Formula & Space group & Functional & Remark & Result \\
\hline
vanadium disulfide & No. 12 & r²SCAN+rVV10 & - & worst-axis resistivity scaling figure of merit ρ$_{0}$ × λ 754 ×10⁻¹⁶ Ω m²; spin polarization of the current -51 % \\
InBa$_{2}$SbO & No. 11 & r²SCAN+rVV10 & - & hole effective mass at 14° from the normal to the bc plane 0.32 m_0; hole effective mass along b 0.54 m_0; m* of holes at 14° from the c-axis 1.8 m_0 \\
VTa$_{5}$Sb$_{2}$ & No. 115 & r2SCAN & - & shear modulus G 89.6 GPa; Young's modulus E 233 GPa; transverse contraction ratio 0.30; density 14 g cm⁻³; modulus of hydrostatic compression 196 GPa; A$_{U}$ 0.66 \\
CoBaSbO$_{5}$ & No. 15 & r²SCAN+U shifted to the HSE06 gap & - & RI at 589 nm (19° from the c axis) 1.97; refractive index at 589 nm for light polarized at 40° to a 2.11; refractive index at 589 nm for light polarized along b 2.13 \\
Ba3Rh2H12 & P-3m1 & r2SCAN & - & number of electrons in occupied 5p states per Ba atom 6.0; occupied Ba 5p band center relative to the valence band maximum -11.31 eV; number of electrons in occupied 4d states per Rh atom 8.4; occupied Rh 4d band center relative to the valence band maximum -1.03 eV; number of electrons in occupied 1s states per H atom 1.3; occupied H 1s band center relative to the valence band maximum -1.82 eV \\
ZnPt$_{4}$La$_{2}$Si$_{3}$ & No. 115 & r2SCAN & - & reflectivity at 450 nm 42 %; reflectivity at 550 nm 44 %; reflectivity at 633 nm 47 %; reflectivity at 650 nm 48 % \\
Y7GaS5 & Cmcm & r2SCAN & - & Ga-site V$_{zz}$ -2.68 ×10²¹ V/m²; gallium electric field gradient (EFG) asymmetry parameter 0.92; modulus of the gallium nuclear quadrupole coupling e²Qq/h 11.1 MHz; highest zero-field quadrupole resonance frequency of the Ga nuclei 6.28 MHz \\
Mg2Ir3Al9 & Cmcm & r2SCAN & - & elastic constant C$_{11}$ 225 GPa; elastic constant C$_{12}$ 112 GPa; elastic constant C$_{13}$ 69.8 GPa; elastic constant C$_{22}$ 227 GPa; elastic constant C$_{23}$ 76.2 GPa; elastic constant C$_{33}$ 187 GPa \\
ZnHPO$_{4}$·H$_{2}$O & No. 2 & HSE06 & - & calculated minimum direct band gap 6.50 eV; calculated E$_{gap}$ with SO coupling 6.34 eV \\
indium & No. 166 & r2SCAN & - & reflectivity at 450 nm 91 %; reflectivity at 550 nm 92 %; reflectivity at 633 nm 92 %; reflectivity at 650 nm 92 % \\
MoSc$_{6}$Sb$_{2}$ & No. 189 & r2SCAN & - & unscreened free-electron (Drude) plasma energy 1.22 eV; smallest principal Drude plasma energy ħω_p 1.02 eV; lowest plasmon energy 14.69 eV; −ε′/ε″ (633 nm) 0.09; percentage of solar radiation absorbed by an opaque slab 48 %; visible transmittance T$_{vis}$ at a film thickness of 10 nm 31 % \\
GaInZnTe$_{4}$ & No. 82 & r²SCAN+rVV10 & - & electron effective mass 0.34 m_0 \\
Sn$_{4}$ZnAg$_{3}$Sr$_{2}$ & No. 115 & r2SCAN & metallic, and in good metals electrons carry most of the heat & ratio of bulk modulus to shear modulus 3.36; longitudinal wave speed c$_{L}$ 3.40 km s⁻¹; transverse wave speed c$_{T}$ 1.57 km s⁻¹; Debye sound velocity v$_{D}$ 1.77 km s⁻¹; characteristic Debye temperature Θ 180 K; minimum lattice thermal conductivity κ$_{min}$ 0.42 W/(m K) \\
Pt$_{2}$NiZnO$_{6}$ & No. 65 & r²SCAN+U & - & formation energy per atom -1.00 eV atom⁻¹ \\
InTlCs$_{2}$Cl$_{4}$ & No. 10 & r²SCAN+rVV10 & - & electron effective mass 0.53 m_0 \\
Ti2ON2 & P1 & r2SCAN & - & shear modulus G 113 GPa; Young's modulus E 292 GPa; transverse contraction ratio 0.29; density 4.43 g cm⁻³; modulus of hydrostatic compression 228 GPa; A$_{U}$ 0.01 \\